Calculated properties

Calculations on ScAg2Ga (Fm-3m) with LDA yield a density of states within about 0.2 eV of the Fermi level of 0.354 states/eV per atom, a mean Fermi velocity of 6.486 10⁵ m/s, a shear modulus (Hill average) of 22.88 GPa, a Young's modulus (Hill average) of 64.50 GPa, an elastic constant C11 of 124.5 GPa and an elastic constant C12 of 115.8 GPa.